Nb2N (space group P-31m), C migration by the interstitial mechanism, at rest C takes a site of N and pushes that atom out by PBEsol on rescaled r²SCAN geometries (remark: not checked against measurements; the lowest interstitial has a host atom off its site, which may take a high barrier to reach; in the undisturbed crystal it would dissolve less, bind to vacancies more strongly and perhaps move faster; reaching this path from the most stable site may cost more) => diffusion barrier in the (001) plane without zero-point correction 3.18 eV, diffusion barrier in the (001) plane with r2SCAN zero-point correction 3.14 eV
Co (space group P63/mmc), P migration by the interstitial mechanism, ferromagnetic by r²SCAN on rescaled RPBE geometries (remark: not checked against measurements; this functional tends to overestimate metals' moments) => diffusion barrier in the (001) plane without zero-point correction 0.24 eV, ΔEm for in-plane diffusion in (001), incl. RPBE ZPE 0.22 eV
Al₃Ni₂ (space group P-3m1), Sᵢ diffusion, at rest S takes a site of Ni and pushes that atom out by RPBE on rescaled r²SCAN geometries (remark: not checked against measurements; the lowest interstitial has a host atom off its site, which may take a high barrier to reach; in the undisturbed crystal it would dissolve less, bind to vacancies more strongly and perhaps move faster; reaching this path from the most stable site may cost more) => diffusion barrier in the (001) plane without zero-point correction 0.84 eV, diffusion barrier in the (001) plane with r2SCAN zero-point correction 0.82 eV
niobium disilicide (NbSi₂) (space group P6₂22), Cᵢ diffusion by r²SCAN+rVV10 on rescaled r²SCAN geometries (remark: not checked against measurements; by separate channels that join only at a higher energy) => diffusion barrier in the (001) plane without zero-point correction 1.11 eV, diffusion barrier in the (001) plane with r2SCAN zero-point correction 1.10 eV
tantalum hemicarbide (Ta₂C) (space group P-3m1), Bᵢ diffusion by r2SCAN meta-GGA (remark: not checked against measurements; a lower path may have been missed) => diffusion barrier in the (001) plane without zero-point correction 3.72 eV, (001) in-plane migration barrier with zero-point correction 3.68 eV